First-principles data

When BNH2 [No. 96] (P = 0.5 GPa) is calculated with r²SCAN+D4, the harmonic mean of the directional hole effective masses is 5.284 m₀.
We ran DFT-r2SCAN on Al6Si5 (aluminum silicide) [No. 167] (P = 5 GPa) and found that its harmonic mean of the directional hole effective masses is 0.358 m₀.
When HfSSe [P63mc] is calculated with r²SCAN+rVV10, the harmonic mean of the directional hole effective masses is 0.336 m₀, the Voigt–Reuss–Hill shear modulus is 23.00 GPa, the E_Hill is 57.06 GPa, the C11 is 138.7 GPa and the C12 is 28.37 GPa.
When Na2TlPS4 [No. 121] is calculated with DFT-PBEsol (remark: doubtful), the harmonic mean of the directional hole effective masses is 0.738 m₀.
When Ag3ClI2 [No. 44] is calculated with DFT-PBEsol, the harmonic mean of the directional hole effective masses is 0.453 m₀.
We ran r²SCAN+D3(BJ) on Hf4ZrS9Se [No. 156] and found that its harmonic mean of the directional hole effective masses is 0.332 m₀.
When C5N4 [No. 161] (shear strain of +2.25% between the [1-100] and [11-20] directions) is calculated with SCAN+rVV10 (remark: doubtful), the harmonic mean of the directional hole effective masses is 3.124 m₀.
When Mg2SeS [P-4m2] (-2% uniaxial strain along [100]) is calculated with DFT-r2SCAN (remark: doubtful), the harmonic mean of the directional hole effective masses is 0.654 m₀.
We ran DFT-r2SCAN on TiSn3S7Se [No. 160] (ε_[0001] = +2%, uniaxial) (remark: doubtful) and found that its harmonic mean of the directional hole effective masses is 1.270 m₀.
We ran DFT (LDA) on C2F6Hg2O6S2 [No. 2] (remark: doubtful) and found that its harmonic mean of the directional hole effective masses is 4.171 m₀.
We ran EV93 on the Li-Lu-Ni-Sn compound LiLuNiSn [No. 216] and found that its harmonic mean of the directional hole effective masses is 0.270 m₀.
When Cs4Au2BiP [Amm2] is calculated with DFT-r2SCAN, the harmonic mean of the directional hole effective masses is 1.059 m₀.
When Sc2H2FBr3 [P3m1] is calculated with HSE06+D3 (remark: doubtful: two programs disagree under rev-vdW-DF2), the harmonic mean of the directional hole effective masses is 1.350 m₀.
We ran DFT-PBEsol on 2H-ScCuO2 (ε_[0001] = +1.5%, uniaxial) (remark: doubtful) and found that its harmonic mean of the directional hole effective masses is 1.912 m₀.
We ran r²SCAN+rVV10 on Ge3Bi2Te6 [No. 166] (shear strain of +1.8% between the [1-100] and [0001] directions) (remark: doubtful) and found that its harmonic mean of the directional hole effective masses is 0.113 m₀.
We ran r²SCAN+rVV10 on SnGeBi4Te8 [No. 12] (remark: doubtful) and found that its harmonic mean of the directional hole effective masses is 0.380 m₀.